Calculations on LiHSO$_4$ [No. 14] with r2SCAN+rVV10 yield a magnetic moment of 0.0 μB/atom. Calculations on KMn3O6 [P2/m] with r2SCAN+U (remark: the magnetic order is undecided) yield a largest atomic moment of 3.32 μB, a magnetisation of 0.09 T and a lead of parallel spins over the best other order of -9 meV per magnetic atom. Calculations on Cs$_4$CrAgAs$_3$ [No. 11] with r²SCAN yield a largest atomic moment of 3.39 μB, a magnetisation of 0.00 T and a lead of parallel spins over the best other order of -76.2 meV per magnetic atom. Calculations on AuCdAl [No. 216] with r²SCAN yield a formation energy of -0.2 eV/atom. Calculations on RbMn$_2$Sb$_2$ [No. 139] with r²SCAN yield a largest atomic moment of 4.10 μB, a magnetisation of 0.00 T, a size of the spin polarisation at Fermi level of 0.0 % and a lead of parallel spins over the best other order of -105 meV per magnetic atom. Calculations on OH$_2$SeCl$_2$ [No. 1] with r2SCAN+D4 yield a formation energy of -0.6 eV/atom. Calculations on RbKCo$_2$O$_4$ [No. 82] with r²SCAN yield a formation energy of -1.4 eV/atom. With r2SCAN+U, we obtain for Mn$_2$FeO$_6$ [No. 3] a theoretical least direct gap of 0.76 eV.